DFT results

Crystal, Symmetry, Case, Functional, Remark, Result
TiSiC2, "P63mc, no. 186", "P_C defect (next to 1 Si and 3 Ti), 1 in every 16 substituted", PBE0, -, calculated gap between filled and empty levels 1.398 eV; net spin moment of the cell 1 μB; largest spin moment on one atom 0.175 μB
PbGeC2, "P3m1, no. 156", "neutral v_Pb defect (site 1 of 2), 32-atom host supercell", RPBE, "doubtful: the moment doesn't fit the electron count, so bands are partly filled on this k-mesh", calculated gap between filled and empty levels 0.000 eV
In2Ga2As3Sb, Pm, -, PBEsol, "doubtful: the k-points may have missed a band edge, or a crossing of bands", calculated gap between filled and empty levels 0.178 eV
schafarzikite-type zinc antimonite, -, "neutral Li_i defect, 28-atom host supercell", HSE06+D3(BJ), "doubtful: a missing or small moment may come from starting with too little spin, or none", calculated gap between filled and empty levels 0.000 eV; net spin moment of the cell 0.000 μB; largest spin moment on one atom 0.000 μB
Sn2SbCl, "R-3m, no. 166", "O_Cl defect, 1 in every 7 substituted", PBE, -, calculated gap between filled and empty levels 0.000 eV
HgCdTe2, "P3m1, no. 156", -, PBE+D3, -, calculated gap between filled and empty levels 0.000 eV
Ga5AlSiAs5, R3, close pair, PBE, -, calculated gap between filled and empty levels 0.000 eV
AlInSc3N5, "I4mm, no. 107", "C_N defect (next to 4 In and 2 Sc), 20% C doping", PBE, -, calculated gap between filled and empty levels 0.000 eV